RPBE//rev-vdW-DF2 gives the CH$_{3}$CH$_{2}$C(O)CHCHCHCH + O → CH$_{3}$CH$_{2}$C(O)CCHCHCH + OH reaction with all species adsorbed on Co(0001) (remark: not checked against measurements) a ΔE of reaction with adsorbates at infinite separation of 0.21 eV.
HSE06-D3(BJ)//r²SCAN+rVV10 gives the etch step (*Si)2(*SiF)SiF + H(g) → (*Si)2SiHF + *SiF• (H• breaking the Si-Si dimer bond) on mono-F-terminated Si(100)-(2×1) (one F bonded to each dimer atom) (1.18 nm² surface cell) (remark: not checked against measurements) a reaction energy with the separated reactants as the zero of energy of -1.37 eV.
rev-vdW-DF2//r²SCAN+rVV10 predicts that the reaction Ru(tmm)(CO)3 → Ru(tmm)(CO)2* + CO (Ru(tmm)(CO)3 = tricarbonyl(trimethylenemethane)ruthenium) at a full inhibitor layer of (3-aminopropyl)triethoxysilane (bound by APTES + H* → SiC7H18NO2* + C2H6O; 1.4 per nm²) on amorphous SiO$_{2}$ surface with an OH density of 4.1 nm⁻² (1.45 nm² supercell) (remark: not checked against measurements; one patch of a glass that a learned potential made; other bonds change too; the slab has a lower form) has a reaction energy with the products still adsorbed, referenced to the separated reactants of 1.24 eV and a reaction energy from the separated reactants to the separated products of 1.34 eV.
RPBE//rev-vdW-DF2 gives the elementary step NH$_{3}$* + O* ⟶ NH$_{2}$* + OH* on O-precovered Rh(111) at 9.9 O per nm² (surface cell area 1.01 nm²) (remark: not checked against measurements; the layer rearranges into a higher form than its reference, and a lower one may exist; the search may have missed a lower arrangement of the layer) a ΔE of reaction with adsorbates at infinite separation of 0.78 eV.